Simulation summary

Crystal, Symmetry, Method, Lowest optical phonon at the zone centre (negative if imaginary) [cm⁻¹]
SnMgSeTe, P3m1, GGA-PBE, 50.09